4H-silicon carbide, W_i, 4H crystal, uncharged defect / GGA-PBEsol (remark: from a small supercell, whose images affect the defect strongly; the force constants are rough) / longitudinal force constant ΦL(W–C) for the 3 C atoms nearest to W 15.1 eV/Å² / longitudinal force constant ΦL(W–Si) for the 3 Si atoms nearest to W 18.0 eV/Å² / radial spring constant between tungsten and the 4th to 6th closest carbon atoms 6.3 eV/Å² / radial spring constant between tungsten and the 4th to 6th closest silicon atoms 5.7 eV/Å²